Calculated properties

At the r²SCAN level, the (101) surface plane of Sc2Nb3Si3 (space group No. 38) shows an E_surf of 2.0 J m-2.

According to r²SCAN, the (101) surface plane of Ca16HfGe15O48 (space group No. 2) has an E_surf of 1.3 J m-2.